compound	symmetry	method	degree of cancellation of the positive part of the thermal expansion by negative-γ phonon modes at 300 K with the PBEsol functional [%]
LiNO3	R-3c	GGA-PBEsol	0.0
KNO	P21/c	GGA-PBEsol	0.0